First-principles data

fcc Cu Σ9 (221)[1-10] symmetrical tilt grain boundary containing O, interstitial dopant, areal concentration 1.3×10¹⁸ m⁻²; DFT (r2SCAN); shortest O–Cu interatomic distance: 2.02 Å; net Bader charge of the O solute atom: -1.11 e; increase in normal expansion over the pure, solute-free grain boundary: 0.07 Å